zirconium (Zr) [P63/mmc, hexagonal], In_Zr; DFT (r2SCAN) (remark: not checked against measurements); solution energy (against bulk In) -0.87 eV
Ti(N(CH3)2)4(ads) → Ti(N(CH3)2)3(ads) + N(CH3)2(ads) on C54-TiSi2(111) (Si termination) precovered with 13.2 H atoms per nm², A = 1.82 nm²; harmonic transition-state theory on RPBE//rev-vdW-DF2 (remark: the surface itself rearranges; the layer rearranges into a lower form than its reference; the layer has a lower arrangement that the search missed; counts from the reactant's rearranged layer; the top may be too high, as its layer is in a higher form than the reactant's; the search may have missed a lower arrangement of the layer; may include a further rebuilding of the surface; may be too fast, as any rise to the separated fragments isn't counted; the reactant is unbound in this method, so this means little); log10 of the forward rate constant in s⁻¹ (200 °C) -16.2; log10 of the forward rate constant in s⁻¹ (300 °C) -11.6; log10 of the forward rate constant in s⁻¹ (400 °C) -8.4